Simulation summary

Calculations on a neutral Br vacancy (4-fold site) in KLiBr2 (Cmcm) (32-atom cell) with DD-r²SCANH yield a calculated widest band gap in the vicinity of the Fermi level of 4.371 eV, a calculated energy separation between the highest filled and lowest empty states of 2.188 eV, a net μ_spin per cell of 1 μB and a maximum spin magnetic moment on a single atom of 0.012 μB.
With HSE06, we obtain for the point defect Sb_Te (site 1 of 2) in monoclinic Ag2Ga2STe3 (C2) (1 in 12) (remark: doubtful) a calculated widest band gap in the vicinity of the Fermi level of 0.594 eV.